First-principles data

- PdTl2(101) slab (space group I4/mcm), film 6.5 angstroms in thickness: PBEsol+DMFT calculated band-gap energy 0.00 eV; vs lab value: bulk PdTl2 (C16, I4/mcm): band gap = 0 eV (a metal, no gap)
- RbKNaSb (space group P-3m1), (10-10) surface, 14.6 Å film: MS1 electron affinity (EA) 2.32 eV
- HfCoAl2, (001) film, around 13 Å in thickness, indices relative to the ordered structure's axes: r2SCAN vacuum work function 4.02 eV
- Zr2TaFe(110) slab (space group P4mm), film 8.8 angstroms in thickness: LDA (remark: doubtful) vacuum work function 3.60 eV
- Pd6CuGa (space group P4/mmm): r2SCAN unit-cell parameter a 5.465 Å, c-axis lattice parameter 3.856 Å
- YScInAl (space group P4mm), neutral Sc vacancy, 32-atom cell, chemical potentials of the pure elements: PET-MAD-S 1.6 (machine-learned potential) formation energy 1.29 eV
- Zr3VSe8 (space group R-3m): rVV10 cell volume per atom 25.5 Å³ per atom
- Ag2MnF6 (space group C2/m), substitutional O on the F site (site 2 of 2), 8.33% O doping: optPBE-vdW total spin magnetic moment of the cell 5 μ_B, largest single-site spin moment (m_max) 2.716 μ_B
- CoPtZn2 (space group P4/mmm): r2SCAN density of states within about 0.4 eV of the Fermi energy 0.292 states/eV per atom, spin polarization around the Fermi energy -15.38 %, largest single-site spin moment (m_max) 1.686 μ_B
- InClBr2 (space group P1), substitutional Te on the Cl site (site 2 of 2), on 1 of 8 sublattice sites: r2SCAN+D3(BJ) substitution energy 2.51 eV
- CoPt2Ni3(010) slab (space group Cm), film 6.6 angstroms in thickness: HISS vacuum work function 4.42 eV
- BaAu3Ge, (100) film, thickness: approx. 12 Å, indexing: ordered cell, substitution: Ag for outermost Au: r2SCAN vacuum work function 3.56 eV
- ReIr4 (space group I4/m): LDA calculated band-gap energy 0.00 eV
- TiPd7(100) slab (space group I4/mmm), film 9.7 angstroms in thickness: r2SCAN vacuum work function 4.77 eV
- CsO3Cl(11-20) slab (space group R3m), film 6.3 angstroms in thickness: SevenNet-0 (machine-learned potential) surface energy γ 0.08 J m⁻²
- Hf3VCN3 (space group Amm2), neutral vanadium antisite on the Hf site (next to 1 C and 5 N), 32-atom cell, chemical potentials of the pure elements: PET-OMat-S (machine-learned potential) formation energy 1.67 eV
- ZrSn3S7Te (space group P3m1), neutral S vacancy (site 3 of 7), periodic cell with 36 atoms: LDA density of states within about 0.4 eV of the Fermi energy 0.194 states/eV per atom
- Y2Rh3Si (space group R-3m), neutral B interstitial, 24-atom cell, chemical potentials of the pure elements: SCAN+rVV10 (remark: doubtful: it includes the strain energy of another functional's geometry) formation energy 1.25 eV
- 2H-niobium diselenide (space group P6_3/mmc), substitutional Pd on the Nb site, on 1 of 8 sublattice sites: LDA (remark: doubtful: the cells may differ in a second way, such as a distortion that only some of them made, so their differences needn't come from the stated change) density of states within about 0.4 eV of the Fermi energy 0.509 states/eV per atom
- RhZnSn (space group F-43m), (110) surface, 6.4 Å film: HSE06 (remark: doubtful) density of states within about 0.2 eV of the Fermi energy 0.633 states/eV per atom
- LaAgInGa(110) slab (space group F-43m), film 10.0 angstroms in thickness: r2SCAN calculated band-gap energy 0.00 eV
- CuAlGe(110) slab (space group F-43m), film 6.1 angstroms in thickness: TM density of states within about 0.2 eV of the Fermi energy 0.461 states/eV per atom
- Zn2OS(110) slab (space group I-42d), film 3.5 angstroms in thickness: PBEsol surface energy γ 0.46 J m⁻²
- AuInBi (space group P3m1), (11-20) surface, 7.0 Å film: HSE06 (remark: doubtful) density of states within about 0.2 eV of the Fermi energy 0.382 states/eV per atom
- Ru2FeAl (space group P4/mmm), substitutional Ge on the Al site, on 1 of 8 sublattice sites: r2SCAN density of states within about 0.4 eV of the Fermi energy 0.584 states/eV per atom, spin polarization around the Fermi energy 17.55 %, total spin magnetic moment of the cell 25.49 μ_B, largest single-site spin moment (m_max) 2.928 μ_B
- IrIn2O6 (space group P4_2/mnm): PBEsol (remark: doubtful) formation energy from the elements -1.16 eV per atom
- Sr2Zn3Ga5 (space group P-4m2): HSE06 (remark: doubtful) density of states within about 0.4 eV of the Fermi energy 0.268 states/eV per atom
- InGa5As5Sb (space group Pm), neutral Cu interstitial, 24-atom cell, chemical potentials of the pure elements: HSE06 (remark: doubtful: it includes the strain energy of another functional's geometry) formation energy 1.94 eV
- UNi4Zn (space group F-43m), neutral Ni vacancy, 24-atom cell, from the pure elements: optB86b-vdW (remark: doubtful: it includes the strain energy of another functional's geometry) formation energy 1.60 eV
- HfVS2Se2, Sb substituting for Se (next to 2 Hf and 1 V) in a sheet, 1 in 12: PBEsol (remark: doubtful) vacuum work function 5.42 eV
- IrRh5Al6 (space group C2/m), substitutional Ga on the Al site (next to 2 Ir and 6 Rh), on 1 of 18 sublattice sites: BEEF-vdW density of states within about 0.4 eV of the Fermi energy 0.350 states/eV per atom
- Nb2VMoCr8 (space group P-4m2): r2SCAN ρ 7.893 g/cm3, average nearest-neighbor distance 2.529 Å, average distance d_avg from V to the 16 nearest atoms 2.843 Å, average distance d_avg from Mo to the 16 nearest atoms 2.861 Å